Simulation summary

formula & symmetry & case & method & remark & substitutional energy [eV] \\
\hline
Nb₂C & No. 164 & Pb_Nb, site fraction 1/18 & vdW-DF3-opt1 & doubtful: it includes the strain energy of another functional's geometry & 3.63 \\
LaZnSbS & No. 166 & Te_Sb, site fraction 1/8 & PBEsol & - & -0.37 \\
MgAg2SnSe4 & I-4 & Bi substituting for Sn, 1 in 4 & r2SCAN+SOC & doubtful: it includes the strain energy of another functional's geometry & 1.45 \\
RaSrHfSnO6 & F-43m & Y substituting for Ra, 1 in 4 & PBEsol & doubtful: the cell isn't fully relaxed & 2.11 \\
Zr₆TiC₇ & No. 12 & Sc_Zr (site 1 of 3), site fraction 1/18 & N12 & doubtful: it includes the strain energy of another functional's geometry & 1.20 \\
Ti4Nb4Rh & I4/mmm & Ta substituting for Nb, 1 in 12 & rev-vdW-DF2 & doubtful: it includes the strain energy of another functional's geometry & 0.08 \\
Al₂Te₂ClI & No. 8 & Si_Al (next to 1 Cl), site fraction 1/12 & PET-OMat-S+D3(BJ) (machine-learned potential) & - & 1.82 \\
zinc-blende HgSe & - & Re_Hg, site fraction 1/16 & PBEsol & doubtful: it includes the strain energy of another functional's geometry & 2.96 \\